| formula | space group | functional | remark | mixing energy relative to Sc₂ZnN and In₂ZnN in the Cmcm structure [meV atom⁻¹] |
|---|---|---|---|---|
| ScInZnN | Cmcm | PET-MAD-S 1.6 (machine-learned potential) | doubtful: the cell and its end members may not have kept one structure | -217.0 |